Calculated properties

ordered GaTe0.25Se0.25S0.5, atomically thin sheet
functional: r2SCAN
hole eff. mass (directional harmonic avg.): 0.215 m₀

ZnPS3 (C2/m), atomically thin sheet, 3 layers thick
functional: PBE+D3(BJ)
hole eff. mass (directional harmonic avg.): 0.466 m₀

ordered SnSe1.5S0.5 (R-3m)
functional: mBJ
remark: doubtful
hole eff. mass (directional harmonic avg.): 0.885 m₀

ordered GaSe0.75S0.25 (Cm)
functional: PBEsol+D3
hole eff. mass (directional harmonic avg.): 0.305 m₀

TiSiO4 (I41md)
functional: PBEsol
hole eff. mass (directional harmonic avg.): 1.539 m₀
maximum phonon frequency at Γ (simulation cell): 873.5 cm^-1

ordered GaSe0.5S0.5 (C2/m), atomically thin sheet, 1L
functional: rev-vdW-DF2
remark: doubtful
hole eff. mass (directional harmonic avg.): 2.996 m₀

Na3Ag2Cl5 (Immm)
functional: PBE+D3(BJ)
remark: doubtful
hole eff. mass (directional harmonic avg.): 1.206 m₀

RhTaO4 (I41md)
functional: mBJ
hole eff. mass (directional harmonic avg.): 1.842 m₀

In2SeS (R3m), sheet, 3 layers
functional: r2SCAN+D4
hole eff. mass (directional harmonic avg.): 5.176 m₀

ordered CdS0.5Se0.25Te0.25 (Cm)
functional: PBEsol
hole eff. mass (directional harmonic avg.): 0.200 m₀
polycrystalline shear modulus in the Voigt-Reuss-Hill approximation: 15.07 GPa
Hill-averaged Young's modulus: 41.23 GPa
Poisson's ratio (Voigt–Reuss–Hill average): 0.368
longitudinal wave velocity of the polycrystalline aggregate: 3.661 km/s

Sr3Sc2S6 (I4/mmm)
functional: PBE
hole eff. mass (directional harmonic avg.): 0.584 m₀

NaAgLi2H8N4 (C2)
functional: revPBE
hole eff. mass (directional harmonic avg.): 1.884 m₀

Hf3SSe5 (R3), atomically thin sheet, 1L
functional: LDA
hole eff. mass (directional harmonic avg.): 0.178 m₀

ordered Mg0.5Cd0.25Hg0.25I2 (Pm)
functional: PBE+D3(BJ)
remark: doubtful
hole eff. mass (directional harmonic avg.): 1.369 m₀

ordered Sn0.0625Ge0.3125Si0.625 (P1)
functional: AM05
hole eff. mass (directional harmonic avg.): 0.157 m₀
energy of mixing ΔE_mix (reference states: Sn3Si5 and Ge3Si5, both in space group Cm): 11.01 meV/atom

ordered Mg0.5Zn0.5GeO3 (Cm)
functional: PBEsol
remark: doubtful
hole eff. mass (directional harmonic avg.): 1.917 m₀

ordered CdGe0.5Si0.5O3 (P21/c)
functional: PBEsol
hole eff. mass (directional harmonic avg.): 1.541 m₀

PbSi2N4 (Pm)
functional: GFN1-xTB (tight binding)
remark: doubtful
hole eff. mass (directional harmonic avg.): 2.895 m₀

ordered GaAl0.5In0.5O3 (Cm)
functional: AM05
remark: doubtful
hole eff. mass (directional harmonic avg.): 3.443 m₀

Y3In2Al3N8 (Cm)
functional: PBE
hole eff. mass (directional harmonic avg.): 0.656 m₀

ZnAl2P2I2 (Fmm2)
functional: LDA
hole eff. mass (directional harmonic avg.): 0.621 m₀

CaCrO4 (I41/amd)
functional: PBE
remark: doubtful
hole eff. mass (directional harmonic avg.): 4.973 m₀

InOBr (Pmmn), sheet, 2 layers
functional: LDA
remark: doubtful
hole eff. mass (directional harmonic avg.): 1.269 m₀

NbCoPb (F-43m)
functional: LDA
remark: doubtful
hole eff. mass (directional harmonic avg.): 1.284 m₀